Simulation summary

Boltzmann equation in PET-OMat, on a structure that the potential relaxed and DFT didn't gives Nd3YN4 (I-43m) (temperature: 300) a mean LTC at 300 K (phonon Boltzmann equation, machine-learned force field) of 3.03 W/(m K), a κ$_L$ along the highest-κ$_L$ direction (BTE, MLIP, 300 K) of 3.03 W/(m K), a lowest principal lattice thermal conductivity (LTC) at 300 K from a phonon BTE calculation with a machine learning potential (MLP) of 3.03 W/(m K), a κ$_L$ anisotropy (max/min) at 300 K from the phonon BTE with an ML potential of 1.00, an average lattice thermal conductivity without isotope scattering at 300 K from the Boltzmann transport equation with a machine-learned interatomic potential of 3.03 W/(m K) and an average phonon linewidth as a percentage of frequency at 300 K from a BTE calculation with a machine learning potential (MLP) of 4.99 %.
r2SCAN gives a tetragonal Li$_3$Pt$_2$In$_3$(112) slab (P$\bar{4}$m2) a vacuum work function of 4.1 eV.
HSE06 gives tetragonal SrMnTh$_2$N$_5$ (I4/mcm) a calculated band gap E$_g$ of 0.3 eV.
HSE06 gives BePo (P63mc) a calculated E$_g$^dir of 2.42 eV.
r²SCAN+U predicts that orthorhombic CoSnTa$_2$O$_8$ (Cmmm) has a largest atomic magnetic moment of 2.62 Bohr magnetons, a μ_0M_s of 0.00 T and an E(lowest non-FM order) − E(FM) of -4 meV per magnetic atom.
r²SCAN+rVV10 predicts that Na2CdSnS4 (Pmn21) has a heat of formation of -0.9 eV/atom.
r2SCAN gives rhombohedral CoBe$_8$Ga (R3m) a heat of formation of 0.0 eV/atom.
r²SCAN+rVV10 gives monoclinic PtSe$_4$ (P2$_1$/c) a spin polarization of the current (negative for minority spin) of 0.00 %, a √⟨v_F²⟩ of 3.35 10⁵ m/s, a smallest unscreened plasma frequency for any polarisation direction of 1.39 eV, a ρ$_{0λ}$ of 66.3 10⁻¹⁶ Ω m², a product of bulk resistivity and mean free path along the most favourable axis of 59.5 10⁻¹⁶ Ω m² and a resistivity–mean free path product along the least favorable axis of 82.3 10⁻¹⁶ Ω m².
r2SCAN gives a fcc cobalt(110) slab a vacuum work function of 4.5 eV. In experiments on Co (fcc, Fm-3m), the work function is 5 eV.
Meep, on PBEsol predicts that hexagonal MgNb$_2$N$_3$ (P6$_3$/mcm) (gap: HSE06, wavelength: 248, period: 100, width: 30, height: 150) has an extinction ratio of the wire grid at 248 nm of 53.2 dB and an optical transmission through the wire-grid polarizer (WGP) at 248 nm of 40 %.
r2SCAN gives monoclinic BePO$_2$N (Cc) a heat of formation of -2.1 eV/atom.
r2SCAN predicts that rhombohedral IrGaSi$_6$ (R$\bar{3}$m) has a shear modulus G of 55 GPa and a tensile modulus of 141 GPa.
r²SCAN+rVV10 predicts that a tetragonal Zn$_4$Ga$_2$Te$_5$(103) slab (I4$_1$/amd) (remark: may be polar) has a γ$_{surf}$ of 0.6 J m-2.
r²SCAN+rVV10 gives monoclinic Tl$_2$In$_{10}$Ge$_3$Te$_{19}$ (C2) a net spin moment of 0.0 Bohr magnetons per atom.
r2SCAN predicts that cubic RePtBe$_4$ (F$\bar{4}$3m) (remark: the magnetic order is undecided) has a largest atomic magnetic moment of 0.22 Bohr magnetons, a μ_0M_s of 0.07 T, an abs((N_↑ − N_↓)/(N_↑ + N_↓)) at E$_F$ of 11 % and an E(lowest non-FM order) − E(FM) of 2 meV per magnetic atom.
r2SCAN gives cubic YZr$_6$N$_8$ (Fm$\bar{3}$m) a width of the energy window where the principal components of Re ε differ in sign of 0.00 eV, a C* of 25, a CIE 1976 lightness (L*) of 47, a colour coordinate a* of 13, a CIELAB b* of -22 and a lowest principal plasma energy of 4.97 eV.
r2SCAN gives CuAu-ordered Ga$_{0.5}$Al$_{0.5}$As (temperature: 300) a LTC in the direction of easiest heat flow at 300 K from the phonon Boltzmann equation at the r2SCAN level of 45.21 W/(m K), an average lattice thermal conductivity κ$_L$ at 300 K without isotope scattering (Boltzmann transport equation, r2SCAN) of 43.88 W/(m K), a τ$_{4ph}$⁻¹/τ$_{tot}$⁻¹ for heat-carrying modes (r2SCAN-BTE, T = 300 K) of 10.0 %, a thermal-conductivity-weighted median phonon mean free path at 300 K from r2SCAN BTE calculations of 240.9 nm, a r2SCAN phonon thermal conductivity in the a direction at 300 K from Boltzmann transport theory of 45.21 W/(m K) and a κ$_L$ along b at 300 K (r2SCAN, phonon BTE) of 45.21 W/(m K). In experiments on Ga0.5Al0.5As (alloy, F-43m), the thermal conductivity is 11 W/(m K) (alloy).
r²SCANh gives Hf(CN2)F2 (P4/mmm) an atomic volume of 18 A^3/atom.
r2SCAN gives rhombohedral AcPaO$_4$ (R$\bar{3}$m) a bulk modulus B of 179 GPa.
r²SCAN+rVV10 predicts that hexagonal Mg$_3$Ru$_3$Al$_2$B$_{16}$ (P$\bar{6}$2m) has a density of 4.58 g/cm3, a decomposition energy (negative if stable) of 47 meV atom⁻¹, a cohesive energy (E$_{coh}$) of 5.81 eV/atom and a density of states at the Fermi energy of 0.20 per eV per atom.
Meep, on r²SCAN with the gap of HSE06 predicts that monoclinic sodium ditungstate (P2$_1$) has an extinction ratio of the wire grid at 193 nm of 29.3 dB and an optical transmission through the wire-grid polarizer (WGP) at 193 nm of 27 %.
HSE06 gives rhombohedral ZnAlAsSe (R3m) a calculated band gap E$_g$ of 2.5 eV.
r2SCAN predicts that rhombohedral Y$_3$Zn$_2$Al$_2$Si$_4$P (R3m) has a bulk modulus B of 84 GPa.
strained cells' levels (r²SCAN, without spin-orbit coupling) gives orthorhombic CsHgScTe$_3$ (Cmcm) (temperature: 300, bands: hse06, carriers: holes, doping: 19) a deformation potential constant for holes of 2.5 eV.